## ferroelectric orthorhombic HfO2, (O_i–O_i) defect complex, charge +1, spin 1/2, about C1 symmetry, nucleus: O with 3 Hf at 2.04 to 2.18 Å, 2.44 Å from the atom with the most spin
PBEsol on HSE06 geometries results
remark: this charge is never the stable one; the electron may be partly the host's own
¹⁷O A_iso: -4.55 MHz
A_dip(¹⁷O) (A∥ = A_iso + 2A_dip): -11.8 MHz
¹⁷O nuclear quadrupole coupling e²Qq/h: 1.05 MHz
Voronoi spin population of the atom: 0.075 electrons